r2SCAN predicts that Ru substituting for Sc at the Σ5 (310)[001] symmetric tilt grain boundary in L12 Al3Sc (0.95 solute atoms per nm²) has a minimum Ru-Al distance of 2.41 Å, a minimum Ru-Sc distance of 2.62 Å and an increase in normal expansion over the pure, solute-free grain boundary of -0.03 Å.
r2SCAN gives a CsCl-type NiAl bicrystal with Ru-for-Al substitution at its Σ5 (310)[001] symmetric tilt boundary (solute concentration per unit boundary area: 3.86 nm⁻²) (remark: the solute changed the boundary's structure) a minimum Ru-Al distance of 2.36 Å, a minimum Ru-Ni distance of 2.54 Å, a minimum Ru–Ru separation of 2.86 Å, a net Bader charge of the Ru solute atom of -0.92 e and an increase in normal expansion over the pure, solute-free grain boundary of -0.04 Å.
r2SCAN predicts that RuAl [Pm-3m, cubic] ([111] compression with full transverse and shear relaxation) (remark: past the first instability in r2SCAN) has a shortest interatomic distance d(Ru–Al) at the highest stress for pairs that were neighbours before straining of 1.81 Å, a maximum Ru–Al bond length at peak stress (bonds as defined in the unstrained crystal) of 2.74 Å, a smallest ruthenium–ruthenium separation at maximum stress between atoms that were neighbours at zero strain of 2.93 Å, a maximum Ru-Ru distance at maximum stress among pairs that are neighbors at zero strain of 2.93 Å, a smallest aluminum–aluminum separation at maximum stress between atoms that were neighbours at zero strain of 2.93 Å and a maximum Al-Al distance at maximum stress among pairs that are neighbors at zero strain of 2.93 Å.